Computed values

r²SCAN predicts that Dy₂Rh₃Si₅ (#15) has a G of 74.3 GPa, a Young modulus of 193 GPa, a Poisson ratio of 0.30, a ρ_calc of 7.94 g/cc, a bulk modulus of 159 GPa and a universal anisotropy of 0.25.
r²SCAN predicts that RbCo₂As₂ (#139) has an absorptive part of the interband relative permittivity at 0.5 eV of 9.0, an absorptive part of the interband relative permittivity at 0.75 eV of 9.3, an absorptive part of the interband relative permittivity at 1 eV of 9.2, an absorptive part of the interband relative permittivity at 1.25 eV of 8.8, an absorptive part of the interband relative permittivity at 1.5 eV of 16 and an absorptive part of the interband relative permittivity at 2 eV of 14.
r²SCAN predicts that Ca₂RhIr₃Sn₄ (#115) has a color coordinate L* of 80, an a* coordinate in CIELAB color space of 1, a CIELAB b* (+ yellow, − blue) of 7 and a chroma C* of 8.
r²SCAN predicts that Sr₂Ca₃Pd₄ (#14) has an EFG tensor eigenvalue Vzz for Sr of 1.87 ×10²¹ V/m², an electric field gradient asymmetry η at the strontium nucleus of 0.89, a magnitude of the Sr quadrupole coupling constant of 13.8 MHz and a highest pure quadrupole resonance frequency of strontium of 2.15 MHz.